With LAK on r²SCAN geometries, we obtain for a Zn atom (bonded to 5 O; to 3 O without the defect; 2.26 Å from the defect) at an O vacancy holding one H (charge +1; as H on metal; the missing O was bonded to 1 In and 3 Zn; nearest metals Zn at 1.9 Å, Zn at 2.3 Å, In at 2.6 Å, Zn at 2.9 Å and Ga at 3.2 Å) in a-InGaZnO4 obtained at a quenching rate of 270 K ps⁻¹ (remark: such values missed their lab check; a learned potential made the glass; includes a lasting rearrangement of the glass) a ⁶⁷Zn quadrupole coupling C_Q (eQV_zz/h) of 28.8 MHz.